DFT results

Crystal	Symmetry	Case	Theory	Remark	Result
GeSi2	Cm	-2% strain applied along the [010] axis	GFN1-xTB (tight binding)	-	energy relative to the unstrained structure 3.385 meV per atom; tension-positive uniaxial stress -2.413 GPa
cubic Ag2O	-	under +1.2% shear between [001] and [110]	DFT-PBE	-	energy relative to the unstrained structure 0.026 meV per atom; shear stress 0.028 GPa
Li5O5Ta	C2/m	+1.5% strain applied along the [100] axis	vdW-DF-cx	-	energy relative to the unstrained structure 1.011 meV per atom; tension-positive uniaxial stress 2.150 GPa
Ga2In2P3Sb	Cmm2	under +1.8% shear between [100] and [010]	MACE-MPA-0+D3(BJ) (machine-learned potential)	-	energy relative to the unstrained structure 0.491 meV per atom; shear stress 0.349 GPa
AsNb	I41md	-2% equibiaxial strain in (001)	PET-OMAD-S (machine-learned potential)	-	energy relative to the unstrained structure 11.27 meV per atom; average in-plane normal stress (+ tensile, − compressive) -5.259 GPa
AgCu4NiSn2	Pm	-0.8% equibiaxial strain in (010)	MACE-MPA-0 (machine-learned potential)	-	energy relative to the unstrained structure 0.885 meV per atom; average in-plane normal stress (+ tensile, − compressive) -1.214 GPa
Co4NbTa	P-3m1	-1% equibiaxial strain in (0001)	MACE-MPA-0 (machine-learned potential)	-	energy relative to the unstrained structure 2.637 meV per atom; average in-plane normal stress (+ tensile, − compressive) -3.363 GPa
Al5InN6	P31m	+3% equibiaxial strain in (0001)	DFT-PBE	-	energy relative to the unstrained structure 23.85 meV per atom; average in-plane normal stress (+ tensile, − compressive) 10.61 GPa
Bi4GeTe7	P-3m1	+2.4% strain applied along the [11-20] axis	GFN1-xTB (tight binding)	-	energy relative to the unstrained structure 1.832 meV per atom; tension-positive uniaxial stress 0.853 GPa
rhombohedral AlBiO3	R3c	-2.25% equibiaxial strain in (0001)	DFT-r2SCAN	-	energy relative to the unstrained structure 16.06 meV per atom; average in-plane normal stress (+ tensile, − compressive) -10.34 GPa
Mg2GeO4	Fd-3m	-1% biaxial strain in the (110) plane	PET-MAD-S 1.6+D3(BJ) (machine-learned potential)	-	energy relative to the unstrained structure 2.329 meV per atom; average in-plane normal stress (+ tensile, − compressive) -3.789 GPa
Ti4Al2CN	P-3m1	-1.5% biaxial strain in the (0001) plane	SevenNet-0 (machine-learned potential)	-	energy relative to the unstrained structure 4.686 meV per atom; average in-plane normal stress (+ tensile, − compressive) -3.726 GPa
MoS3TeW	P3m1	-4.5% equibiaxial strain in (0001)	DFT (LDA)	-	energy relative to the unstrained structure 72.00 meV per atom; average in-plane normal stress (+ tensile, − compressive) -14.69 GPa
C4Si3Sn	P3m1	+1% equibiaxial strain in (0001)	GFN1-xTB (tight binding)	-	energy relative to the unstrained structure 3.530 meV per atom; average in-plane normal stress (+ tensile, − compressive) 4.725 GPa
AlNi	R-3m	+4.5% equibiaxial strain in (0001)	MEAM (force field)	-	energy relative to the unstrained structure 16.08 meV per atom; average in-plane normal stress (+ tensile, − compressive) 4.444 GPa
AsLi3O4	Pmn21	-1.2% strain applied along the [001] axis	PET-OMAD-S (machine-learned potential)	-	energy relative to the unstrained structure 0.476 meV per atom; tension-positive uniaxial stress -1.208 GPa
BaCaO6Sn2	P4/mmm	-1.6% equibiaxial strain in (001)	rigid-ion Morse (force field)	-	energy relative to the unstrained structure 7.343 meV per atom; average in-plane normal stress (+ tensile, − compressive) -5.660 GPa
MoSSe	P-6m2	+3% biaxial strain in the (0001) plane	vdW-DF-C09	-	energy relative to the unstrained structure 24.79 meV per atom; average in-plane normal stress (+ tensile, − compressive) 6.696 GPa
Al2N4NbO2Ta	P1	+2% equibiaxial strain in (001)	SevenNet-l3i5+D3(BJ) (machine-learned potential)	-	energy relative to the unstrained structure 5.671 meV per atom; average in-plane normal stress (+ tensile, − compressive) 2.813 GPa
AsNb4P5Ta2	Imm2	+1% strain applied along the [001] axis	DFT-r2SCAN	-	energy relative to the unstrained structure 0.990 meV per atom; tension-positive uniaxial stress 2.162 GPa
CdHgS6Zr2	R32	+0.8% equibiaxial strain in (0001)	PET-OMAD-S (machine-learned potential)	-	energy relative to the unstrained structure 1.101 meV per atom; average in-plane normal stress (+ tensile, − compressive) 1.031 GPa
SrPt2As2	P4/nmm	-2.4% biaxial strain in the (100) plane, other dimensions held	DFT-PBEsol	doubtful	energy relative to the unstrained structure 20.38 meV per atom
Pb5Se2Te3	C2/m	-0.5% equibiaxial strain in (001)	GFN1-xTB (tight binding)	-	energy relative to the unstrained structure 0.798 meV per atom; average in-plane normal stress (+ tensile, − compressive) -0.916 GPa
BeO	P42/mnm	+1% equibiaxial strain in (001)	PET-OMat-S (machine-learned potential)	-	energy relative to the unstrained structure 1.892 meV per atom; average in-plane normal stress (+ tensile, − compressive) 4.119 GPa
Cd5Hg3S7Se	R3m	+1.5% strain applied along the [0001] axis	DFT-PBE	-	energy relative to the unstrained structure 1.182 meV per atom; tension-positive uniaxial stress 0.958 GPa
B8N7P	Cm	+1.6% uniaxial strain along [100], other dimensions held	DFT-PBE	-	energy relative to the unstrained structure 3.839 meV per atom; tension-positive uniaxial stress 11.83 GPa
MgO4Zn3	P3m1	(0001) biaxial strain, ε_∥ = +1%, ε_⊥ = 0	PBEsol+D3	-	energy relative to the unstrained structure 2.379 meV per atom; average in-plane normal stress (+ tensile, − compressive) 3.062 GPa
Ba3In2O6	I4/mmm	-1.2% strain applied along the [001] axis	MACE-MPA-0 (machine-learned potential)	-	energy relative to the unstrained structure 0.941 meV per atom; tension-positive uniaxial stress -1.394 GPa
HfS2Se2Ti	-	free-standing 2D crystal, +2% in-plane biaxial strain	DFT-PBEsol	-	energy relative to the unstrained structure 7.058 meV per atom; average in-plane stress (tensile positive) 1.618 N/m
AlO3Sc	R32	+1.5% equibiaxial strain in (11-20)	rigid-ion Morse (force field)	-	energy relative to the unstrained structure 5.307 meV per atom; average in-plane normal stress (+ tensile, − compressive) 5.495 GPa
Ag2Ba3	R-3	-1% strain applied along the [11-20] axis	MACE-MPA-0 (machine-learned potential)	-	energy relative to the unstrained structure 0.216 meV per atom; tension-positive uniaxial stress -0.167 GPa
Al3C4Hf2	P63/mmc	under +5.4% shear between [0001] and [1-100]	MACE-MPA-0 (machine-learned potential)	-	energy relative to the unstrained structure 14.42 meV per atom; shear stress 7.232 GPa